DFT results

Calculations on an isolated slab with 8 metal-atom layers built from bulk P42/nmc ZrO₂ in the (112) orientation (Miller indices referred to a 3.6 × 3.6 × 5.2 Å cell, clean surface) with r2SCAN on r2SCAN+rVV10 geometries (remark: not checked against measurements) yield a relative energy of the parent bulk polymorph, referenced to bulk monoclinic P21/c of 79.8 meV per cation.

With one-shot HSE06 on r2SCAN+rVV10 orbitals and geometries, we obtain for a substrate-free Hf₀.₅Zr₀.₅O₂ film 8 cation layers thick, cut parallel to the (101) plane of the non-polar Pbcn crystal (orientation given in the axes of a 4.9 × 5.7 × 5.2 Å cell, Hf planes alternating with Zr planes, both faces clean) (remark: not checked against measurements) a relative energy of the parent bulk polymorph, referenced to bulk monoclinic P21/c of 82.2 meV per cation.

With LDA on r2SCAN+rVV10 geometries, we obtain for a free-standing (101) film of 8 cation layers cut from polar orthorhombic (Pca21) HfO2 (polar axis c, with 3 H2O taken up on each face per 36 Å² cell) (remark: not checked against measurements) a relative energy of the parent bulk polymorph, referenced to bulk monoclinic P21/c of 48.6 meV per cation.